Computed values

According to PBEsol, orthorhombic Mg3FeSi2O8 [#26] (+2.25% axial strain along [010] at fixed cross-section) has a maximum site-projected spin moment of 3.575 μB, a strain energy E_s of 4.412 meV/atom and an axial stress under uniaxial loading (tensile positive) of 6.347 GPa.
According to LDA, orthorhombic ZrNbTi2O8 [#21] (under biaxial strain of +0.8% in the (010) plane) (remark: doubtful) has a maximum site-projected spin moment of 0.000 μB.